Computed values

At the r2SCAN level, a zinc dopant on a tin site (site 4 of 4) in hexagonal Au2InSn3 (P-6m2) (1/18 substitution) (remark: doubtful) shows a ΔE_sub of 0.26 eV. According to r2SCAN+SOC, a phosphorus dopant on a sulfur site (site 1 of 2) in orthorhombic ordered ScSe0.25S0.75 (Cmmm) (1/12 substitution) (remark: doubtful: it includes the strain energy of another functional's geometry) has a ΔE_sub of 0.45 eV. At the PBEsol level, a niobium dopant on a cobalt site in cubic Laves phase TiCo2 (1/16 substitution) shows a ΔE_sub of 0.88 eV. At the optB88-vdW level, a lead dopant on an indium site (site 1 of 5) in triclinic ordered In0.625Ga0.375P (P1) (1/10 substitution) (remark: doubtful: it includes the strain energy of another functional's geometry) shows a ΔE_sub of 1.46 eV. At the HSE06 level, a selenium dopant on a boron site in monoclinic tungsten monoboride (C2/c) (1/14 substitution) shows a ΔE_sub of 6.38 eV. At the r2SCAN level, a sulfur dopant on an oxygen site (site 1 of 3) in orthorhombic tungsten trioxide (Pbcm) (1/24 substitution) shows a ΔE_sub of 3.82 eV. At the LDA level, Cd substituting for Mg in MgYIn (P31m) (1 in 9) (remark: doubtful: it includes the strain energy of another functional's geometry) shows a ΔE_sub of -0.19 eV. At the LDA level, a cadmium dopant on an indium site in tetragonal Zr2InSn (P4/mmm) (1/8 substitution) (remark: doubtful: it includes the strain energy of another functional's geometry) shows a ΔE_sub of 0.18 eV.